Simulation summary

The recoil ejection of In from the surface of bare bixbyite In2O3(111) (one trajectory with 15.89 eV imparted along the outward normal to In lying 0.87 Å below the uppermost atom and held to the surface by 5 In-O bonds, 1.78 nm² surface cell at 0 K) was studied in r²SCAN molecular dynamics, where its E_kin,⊥ of the In atom at 90.52 fs equals 4.94 eV, its E_kin,⊥ of the In atom at 108.52 fs equals 4.26 eV, its E_kin,⊥ of the In atom at 126.52 fs equals 3.79 eV, its E_kin,⊥ of the In atom at 147.52 fs equals 3.40 eV and its E_kin,⊥ of the In atom at 168.52 fs equals 3.09 eV.